Computed values

HISS predicts that hexagonal Ni2Ge (space group P6_3/mmc) (-1% biaxial strain in the (11-20) plane) has a density of states N(E) averaged over approximately E_F ± 0.2 eV of 0.361 states/eV per atom, a strain energy E_s of 1.821 meV/atom and a ⟨σ_∥⟩ (tension positive) of -2.570 GPa.
BEEF-vdW predicts that hcp Ti has a density of states N(E) averaged over approximately E_F ± 0.2 eV of 1.169 states/eV per atom and a Fermi-surface average of v_F of 2.497 10⁵ m/s.
r2SCAN+D4+SOC gives monoclinic AlGaLa (space group C2/m) a density of states N(E) averaged over approximately E_F ± 0.2 eV of 0.415 states/eV per atom.
optB86b-vdW predicts that tetragonal PtIr (space group P4/mmm) has a density of states N(E) averaged over approximately E_F ± 0.2 eV of 1.471 states/eV per atom, an unscreened plasma energy averaged over polarisation directions of 8.489 eV, a free-carrier plasma energy in the ab plane of 8.288 eV, a ħω_p,c of 8.878 eV, a ρ × λ (directional average) of 3.969 10⁻¹⁶ Ω m² and an ab-plane ρ × λ of 4.198 10⁻¹⁶ Ω m².
GFN1-xTB (tight binding) gives tetragonal SbB3As4 (space group P-4m2) a density of states N(E) averaged over approximately E_F ± 0.2 eV of 0.235 states/eV per atom.
DFT-HSE06 gives orthorhombic Zr3Mg (space group Pmmn) a density of states N(E) averaged over approximately E_F ± 0.2 eV of 0.735 states/eV per atom.
r2SCAN+D3(BJ) predicts that rhombohedral In3O2 (space group R-3m) has a density of states N(E) averaged over approximately E_F ± 0.2 eV of 0.337 states/eV per atom.
DFT (LDA) predicts that trigonal Pt2S3Te (space group P3m1) (+3% biaxial strain in the (0001) plane, other dimensions held) has a density of states N(E) averaged over approximately E_F ± 0.2 eV of 0.203 states/eV per atom.